DFT results

| Formula | Symmetry | Functional | Color coordinate L* | CIELAB red-green coordinate a* | b* (CIELAB color) | CIE 1976 a,b chroma |
|---|---|---|---|---|---|---|
| HfNb5C4 | C2/m | r2SCAN | 76 | 1 | 4 | 4 |
| Nb5Pd4Pt | P4/mmm | r2SCAN | 84 | 0.00 | 12 | 12 |
| Nb6RhPd | I4/mmm | r2SCAN | 86 | -3 | 8 | 8 |
| YSc2AgN | P4/mmm | r2SCAN | 71 | -3 | 1 | 3 |
| Cs2MgInSb2 | Ibam | r2SCAN+rVV10 | 66 | 6 | 4 | 8 |
| Sr2LaAu2 | P4/mbm | r2SCAN | 82 | -3 | 4 | 5 |
| Ti2TaTe6 | C2/m | r2SCAN+rVV10 | 63 | 1 | -3 | 3 |
| YCoRhSi2 | I-4m2 | r2SCAN | 73 | 4 | 3 | 4 |
| CaCu5-type ThIr5 | - | r2SCAN | 84 | 2 | 6 | 7 |
| Mg3Ag12Ga | P4/mmm | r2SCAN | 92 | 0.00 | 19 | 19 |
| Hf3RhIr2 | P4/mmm | r2SCAN | 74 | 13 | 15 | 20 |
| SrInGe | C2/m | r2SCAN | 79 | 1 | 0.00 | 1 |
| Mg3NiRu2Sn3 | P-62m | r2SCAN | 70 | 6 | 2 | 6 |
| Nb6AlSn | Pm-3 | r2SCAN | 80 | 2 | 1 | 2 |
| WRh6Sn | P4/mmm | r2SCAN | 86 | -2 | -1 | 3 |
| Ca2Pd3P4 | I4/mmm | r2SCAN | 80 | 2 | 15 | 15 |
| Y2NiSb | Amm2 | r2SCAN | 75 | -3 | 9 | 10 |
| Mg3In4 | Cmmm | r2SCAN | 93 | -1 | 0.00 | 1 |
| Ba2Pd4SnGe3 | P-4m2 | r2SCAN | 84 | -5 | 25 | 25 |
| Au2Zn2Sb | I4/mmm | r2SCAN | 86 | 0.00 | 2 | 2 |
| Ca3NiIn3Si2 | P-62m | r2SCAN | 80 | -1 | 7 | 7 |
| BaMg2In3 | Cmcm | r2SCAN | 85 | 0.00 | 0.00 | 0.00 |
| Ca8Pd2Sb | C2/m | r2SCAN | 74 | 7 | 10 | 12 |
| MnCo5 | P4/mmm | r2SCAN | 78 | 1 | -1 | 2 |